First-principles data

Crystal	System	Method	Remark	Result
the reaction MoI2* → MoI* + I* on Mo(110)	-	harmonic transition-state theory on optB88-vdW//rev-vdW-DF2	the same calculation in rev-vdW-DF2 missed its lab check on barriers; a bond is so stretched that an adsorbate may be little more than its pieces	log10 k_fwd (s⁻¹) at 200 °C 7.8; log10 k_fwd (s⁻¹) at 300 °C 8.5; log10 k_fwd (s⁻¹) at 400 °C 9.1
SiH2CH3* → SiHCH3* + H* on Ru(0001)	-	harmonic transition-state theory on rev-vdW-DF2	this method missed its lab check on barriers; a bond is so stretched that an adsorbate may be little more than its pieces	log10 k_fwd (s⁻¹) at 200 °C 11.5; log10 k_fwd (s⁻¹) at 300 °C 11.8; log10 k_fwd (s⁻¹) at 400 °C 12.0; common logarithm of the rate constant of the back reaction in s⁻¹ per site, at 300 °C and unit coverages 10.7
the reaction IrI2* → IrI* + I* on Ir(111)	-	harmonic transition-state theory on RPBE//rev-vdW-DF2	-	log10 k_fwd (s⁻¹) at 200 °C 9.0; log10 k_fwd (s⁻¹) at 300 °C 9.6; log10 k_fwd (s⁻¹) at 400 °C 10.0; common logarithm of the rate constant of the back reaction in s⁻¹ per site, at 300 °C and unit coverages 6.4
SiF2CH3* → CH3* + SiF2* on Si-terminated tetragonal MoSi2(112)	-	harmonic transition-state theory on rev-vdW-DF2	this method missed its lab check on barriers; only an estimate, as no saddle converged	log10 k_fwd (s⁻¹) at 200 °C 3.2; log10 k_fwd (s⁻¹) at 300 °C 4.7; log10 k_fwd (s⁻¹) at 400 °C 5.7; common logarithm of the rate constant of the back reaction in s⁻¹ per site, at 300 °C and unit coverages 4.3
conversion of surface-bound RhCl(CO)2 and AlH2 into surface-bound Rh(CO)2 and AlH2Cl on Rh(111)	-	harmonic transition-state theory on optB88-vdW//rev-vdW-DF2	the same calculation in rev-vdW-DF2 missed its lab check on barriers; a bond is so stretched that an adsorbate may be little more than its pieces; the barrier may be far too high, as the path may not begin at the reactant's lowest pose; only an estimate, as no saddle converged; further bonds break past the saddle	log₁₀(k_1/s⁻¹), forward step, per site with θ = 1 for each adsorbed reactant, T = 200 °C 6.9; log₁₀(k_1/s⁻¹), forward step, per site with θ = 1 for each adsorbed reactant, T = 300 °C 7.9; log₁₀(k_1/s⁻¹), forward step, per site with θ = 1 for each adsorbed reactant, T = 400 °C 8.6; common logarithm of the rate constant of the back reaction in s⁻¹ per site, at 300 °C and unit coverages 1.2
reaction NH2* + O* → NH* + OH* on Ni/Si-terminated NiSi(010) (axes b < a < c)	-	harmonic transition-state theory on RPBE//rev-vdW-DF2	-	log₁₀(k_1/s⁻¹), forward step, per site with θ = 1 for each adsorbed reactant, T = 200 °C 3.8; log₁₀(k_1/s⁻¹), forward step, per site with θ = 1 for each adsorbed reactant, T = 300 °C 5.4; log₁₀(k_1/s⁻¹), forward step, per site with θ = 1 for each adsorbed reactant, T = 400 °C 6.5; common logarithm of the rate constant of the back reaction in s⁻¹ per site, at 300 °C and unit coverages 5.9
CNH(a) → NH(a) + C(a), NiAl(110), Al/Ni termination	-	harmonic transition-state theory on RPBE//rev-vdW-DF2	-	log10 k_fwd (s⁻¹) at 200 °C 1.9; log10 k_fwd (s⁻¹) at 300 °C 3.9; log10 k_fwd (s⁻¹) at 400 °C 5.2; common logarithm of the rate constant of the back reaction in s⁻¹ per site, at 300 °C and unit coverages 1.2
reaction chain-C6* → CCCC* + C2* on Si-terminated MnP-type RhSi(011) (axes b < a < c)	chain-C6: a chain of bare carbon atoms	harmonic transition-state theory on rev-vdW-DF2	this method missed its lab check on barriers	log10 k_fwd (s⁻¹) at 200 °C -4.4; log10 k_fwd (s⁻¹) at 300 °C -1.3; log10 k_fwd (s⁻¹) at 400 °C 0.9; common logarithm of the rate constant of the back reaction in s⁻¹ per site, at 300 °C and unit coverages 3.1
reaction Mo(N(CH3)2)(NH)* → Mo(HN(CH3)2)N* on Mo/N-terminated β-Mo2N(001)	-	harmonic transition-state theory on RPBE//rev-vdW-DF2	-	log10 k_fwd (s⁻¹) at 200 °C -2.5; log10 k_fwd (s⁻¹) at 300 °C 0.4; log10 k_fwd (s⁻¹) at 400 °C 2.5
the reaction cyclo[C(CH2CH3)CH2CH2CH2CH]* → cyclo[C(CH2CH3)CH2CH2CHCH]* + H* on Al/Co-terminated CoAl(110)	-	harmonic transition-state theory on RPBE//rev-vdW-DF2	the reactant is unbound in this method, so this means little	log10 k_fwd (s⁻¹) at 200 °C 9.7; log10 k_fwd (s⁻¹) at 300 °C 10.3; log10 k_fwd (s⁻¹) at 400 °C 10.7
the reaction PtCl2(CO)2* → PtCl2(CO)* + CO* on Si-terminated PtSi(011) (axes b < a < c)	-	harmonic transition-state theory on RPBE//rev-vdW-DF2	a pose with a barely broken bond is lower; it probably has a faster way to split; only an estimate, as no saddle converged	log10 k_fwd (s⁻¹) at 200 °C 13.0; log10 k_fwd (s⁻¹) at 300 °C 13.1; log10 k_fwd (s⁻¹) at 400 °C 13.1
Cl atom transfer from adsorbed AlH2Cl to the Al-terminated RuAl(100) surface, leaving AlH2*	-	harmonic transition-state theory on rev-vdW-DF2	this method missed its lab check on barriers	log10 k_fwd (s⁻¹) at 200 °C 7.5; log10 k_fwd (s⁻¹) at 300 °C 8.4; log10 k_fwd (s⁻¹) at 400 °C 9.0; common logarithm of the rate constant of the back reaction in s⁻¹ per site, at 300 °C and unit coverages 9.5; log10 of the fraction of gas-phase collisions with the surface that lead to reaction at 300 °C 0.0
BBr3* → BBr2* + Br* on W(110)	-	harmonic transition-state theory on rev-vdW-DF2	this method missed its lab check on barriers; the saddle is mainly another motion than the bond's breaking	log10 k_fwd (s⁻¹) at 200 °C 11.6; log10 k_fwd (s⁻¹) at 300 °C 11.7; log10 k_fwd (s⁻¹) at 400 °C 11.8; common logarithm of the rate constant of the back reaction in s⁻¹ per site, at 300 °C and unit coverages -13.8; log10 of the fraction of gas-phase collisions with the surface that lead to reaction at 300 °C 0.0
the reaction AlCpI2* → AlI2* + (Cp)* on Al/Ir-terminated IrAl(110)	-	harmonic transition-state theory on r²SCAN+rVV10//rev-vdW-DF2	the same calculation in rev-vdW-DF2 missed its lab check on barriers; further bonds break past the saddle	log10 k_fwd (s⁻¹) at 200 °C 4.1; log10 k_fwd (s⁻¹) at 300 °C 5.7; log10 k_fwd (s⁻¹) at 400 °C 6.9; common logarithm of the rate constant of the back reaction in s⁻¹ per site, at 300 °C and unit coverages 8.4; log10 of the fraction of gas-phase collisions with the surface that lead to reaction at 300 °C 0.0
the reaction SiHN(C(CH3)(NCH3))(CH3)* → Me-amd* + SiH* on Ni(111)	Me-amd: N,N'-dimethylacetamidinate	harmonic transition-state theory on rev-vdW-DF2	this method missed its lab check on barriers	log10 k_fwd (s⁻¹) at 200 °C 11.0; log10 k_fwd (s⁻¹) at 300 °C 11.4; log10 k_fwd (s⁻¹) at 400 °C 11.6; common logarithm of the rate constant of the back reaction in s⁻¹ per site, at 300 °C and unit coverages 10.3
TiBr(a) → Ti(a) + Br(a) on the Si-terminated (111) face of the C54 polymorph of TiSi2	-	harmonic transition-state theory on optB88-vdW//rev-vdW-DF2	the same calculation in rev-vdW-DF2 missed its lab check on barriers	log10 k_fwd (s⁻¹) at 200 °C 1.4; log10 k_fwd (s⁻¹) at 300 °C 3.5; log10 k_fwd (s⁻¹) at 400 °C 4.8; common logarithm of the rate constant of the back reaction in s⁻¹ per site, at 300 °C and unit coverages 13.0
reaction RuCl* → Ru* + Cl* on Ru/Si-terminated CsCl-type RuSi(110)	-	harmonic transition-state theory on RPBE//rev-vdW-DF2	-	log10 k_fwd (s⁻¹) at 200 °C 2.3; log10 k_fwd (s⁻¹) at 300 °C 4.1; log10 k_fwd (s⁻¹) at 400 °C 5.4; common logarithm of the rate constant of the back reaction in s⁻¹ per site, at 300 °C and unit coverages 12.3
Br atom transfer from adsorbed Al(CH3)2Br to the Al-terminated Al3Ti(110) surface, leaving Al(CH3)2*	-	harmonic transition-state theory on rev-vdW-DF2	this method missed its lab check on barriers; an adsorbate has partly split; only an estimate, as no saddle converged	log10 k_fwd (s⁻¹) at 200 °C 13.0; log10 k_fwd (s⁻¹) at 300 °C 13.1; log10 k_fwd (s⁻¹) at 400 °C 13.1
the reaction Sc(acac)* → Sc* + acac* on Al/Sc-terminated Al3Sc(111)	acac: acetylacetonate	harmonic transition-state theory on rev-vdW-DF2	this method missed its lab check on barriers; an earlier saddle may be higher	log10 k_fwd (s⁻¹) at 200 °C -6.4; log10 k_fwd (s⁻¹) at 300 °C -3.1; log10 k_fwd (s⁻¹) at 400 °C -0.8; common logarithm of the rate constant of the back reaction in s⁻¹ per site, at 300 °C and unit coverages 8.7
reaction Al(CH3CH(CH2)CH3)(Cp)* → Al(Cp)* + CH3CH(CH2)CH3* on Al-terminated Al3Ta(110)	-	harmonic transition-state theory on RPBE//rev-vdW-DF2	an earlier saddle may be higher	log10 k_fwd (s⁻¹) at 200 °C 8.0; log10 k_fwd (s⁻¹) at 300 °C 8.9; log10 k_fwd (s⁻¹) at 400 °C 9.6; common logarithm of the rate constant of the back reaction in s⁻¹ per site, at 300 °C and unit coverages 8.4
surface reaction Ti(NH)Br2(ads) → Ti(HBr)NBr(ads) on TiN(100) with N/Ti termination	-	harmonic transition-state theory on r²SCAN+rVV10//rev-vdW-DF2	the same calculation in rev-vdW-DF2 missed its lab check on barriers	log10 k_fwd (s⁻¹) at 200 °C -19.2; log10 k_fwd (s⁻¹) at 300 °C -13.5; log10 k_fwd (s⁻¹) at 400 °C -9.5; lg(k_rev/s⁻¹) at 300 °C 11.7
the reaction CH3OH* → CH2OH* + H* on Si-terminated tetragonal WSi2(112)	-	harmonic transition-state theory on rev-vdW-DF2	this method missed its lab check on barriers	log10 k_fwd (s⁻¹) at 200 °C -2.2; log10 k_fwd (s⁻¹) at 300 °C 0.5; log10 k_fwd (s⁻¹) at 400 °C 2.3; common logarithm of the rate constant of the back reaction in s⁻¹ per site, at 300 °C and unit coverages -4.0; log10 of the fraction of gas-phase collisions with the surface that lead to reaction at 300 °C -9.9